{"compound": "Si(100)-p(2×2) (clean, buckled dimers)", "system": "C atom (in C4H10Al; bonded to 3 H and C; one of 2 alike) of reacted AlEt3 (split into C4H10Al (on Si) and C2H5 (on Si)), θ = 0.85 nm⁻²", "method": "HSE06 ΔSCF on r2SCAN+rVV10 geometries", "remark": "its lab check passed, but had no case like this; other products may be lower", "core-level C 1s binding energy (from the vacuum level of the adsorbate-free surface, calibrated to one measured line) [eV]": 289.39}
{"compound": "cyclo[CH₂CH₂CH₂CHCHCH]* on Al-terminated RuAl(100)", "method": "RPBE//rev-vdW-DF2", "remark": "the same calculation in rev-vdW-DF2 missed its lab check", "formation energy (against CH4(g) and H2(g)) [eV]": 6.20}
{"compound": "a-InZnO (In:Zn = 1:1)", "system": "O atom (bonded to 1 In and 3 Zn; 2.96 Å from the defect) at interstitial H (charge -1; as H on metal; nearest metals Zn at 1.7 Å, In at 1.8 Å, Zn at 2.7 Å, Zn at 2.8 Å and Zn at 2.8 Å)", "method": "LAK on r2SCAN geometries", "remark": "such values missed their lab check; a learned potential made the glass; usually not the lowest form at this charge", "quadrupole coupling C_Q of ¹⁷O [MHz]": 2.54}
{"compound": "C₂H₂* → 2 CH* on the Ru/Si-terminated (110) surface of CsCl-type RuSi", "method": "harmonic transition-state theory on RPBE//rev-vdW-DF2", "log10 of the forward rate constant in s⁻¹ (200 °C)": -0.3, "log10 of the forward rate constant in s⁻¹ (300 °C)": 2.1, "log10 of the forward rate constant in s⁻¹ (400 °C)": 3.8, "log10 of the backward rate constant in s⁻¹ (300 °C, per site at unit coverages)": 7.1, "log10 of the reaction probability per collision from the gas (300 °C)": -6.0}